{"compound": "Al4 Ga2 P3 Sb3", "space_group": "P3m1", "method": "PET-MAD-S 1.6 (machine-learned potential)", "lowest zone-centre optic mode frequency (negative when imaginary) [1/cm]": 37.55, "Tr(κL)/3 at room temperature [W/mK]": 16.18, "κL (⊥ c, 300 K) [W/mK]": 18.85, "lattice thermal conductivity parallel to c (300 K) [W/mK]": 10.82, "isotopically pure lattice thermal conductivity κ_pure at room temperature, averaged over x, y and z [W/mK]": 16.42}